| Formula | Space group | Case | Method | Mean lattice parameter ⟨a⟩ (host-cell basis) [Å] |
|---|---|---|---|---|
| molybdenum (Mo) | Im-3m, No. 229 | ordered substitutional alloy with Os occupying 1/16 of the Mo sites, Mo15Os cell in Pm-3m, no net charge | GGA-PBEsol | 3.125 |